the reaction Hf(N(CH3)2)3(NH2)(Cp)* → Hf(N(CH3)2)2(NH2)(Cp)* + N(CH3)2* on Hf/N-terminated HfN(100) was studied in harmonic transition-state theory on r²SCAN+rVV10//rev-vdW-DF2 (remark: the same calculation in rev-vdW-DF2 missed its lab check on barriers), where its log10 of the forward rate constant in s⁻¹ at 200 °C equals 8.0, its log10 of the forward rate constant in s⁻¹ at 300 °C equals 9.0, its log10 of the forward rate constant in s⁻¹ at 400 °C equals 9.6 and its log10(k$_{rev}$/s⁻¹) at 300 °C, per site at unit coverages equals 1.4.